1. Fm-3m SrSe(100) on Cmce LaOS(201): r2SCAN+rVV10 interfacial work of separation 0.636 J m⁻², closest atomic contact across the interface 2.42 angstrom, dipole-induced potential shift at the interface 0.110 eV
2. V(110) on an Y2SiO5(001) (X2 oxyorthosilicate structure) substrate: r2SCAN+rVV10 interface distance d_int 1.45 angstrom